DFT results

Crystal	Space group	System	Method	Strain perpendicular to the (001) plane [%]
monoclinic Cs₂O₂S₂W	C2/c	(001)-plane biaxial strain: -1.5%	r²SCAN	0.944
tetragonal CdMgTe₂	P4̄m2	(001)-plane biaxial strain: +1.5%	r²SCAN	-2.071
tetragonal Al₃CuP₂Se₂	P4̄m2	(001)-plane biaxial strain: -1%	r²SCAN	1.097
tetragonal strontium hafnate	-	(001)-plane biaxial strain: +3%	r²SCAN	-1.355
tetragonal MgN₂Zr	I4₁/amd	(001)-plane biaxial strain: -2%	r²SCAN	1.997
monoclinic B₂F₁₀Li₃Na	C2/m	(001)-plane biaxial strain: +0.5%	HSE06	-0.370
tetragonal GeLaPRu₂	I4mm	(001)-plane biaxial strain: -1%	r²SCAN	1.159
NbVF6	I4/mmm	+3% biaxial strain in the (001) plane	PBEsol	-0.409
GaAlN2	P-4m2	+1.6% biaxial strain in the (001) plane	r²SCAN	-1.809
tetragonal Al₃Co₄Ge	P4/mmm	(001)-plane biaxial strain: -2%	PBEsol	2.352
TaP	I41md	-1.6% biaxial strain in the (001) plane	r²SCAN	1.516
CuAu-type copper indium sulfide	-	(001)-plane biaxial strain: +1%	HSE06	-1.292
tetragonal CaCo₂Si₂	I4/mmm	(001)-plane biaxial strain: -2.4%	r²SCAN	2.070
tetragonal Ga₂TaTi₄V	I4/mmm	(001)-plane biaxial strain: +2%	r²SCAN	-2.694
kesterite-type CZTS	-	(001)-plane biaxial strain: +1.2%	r²SCAN	-1.502
tetragonal BaBi₄Cs₄Sr₃	I4̄2m	(001)-plane biaxial strain: -1.6%	HSE06	1.418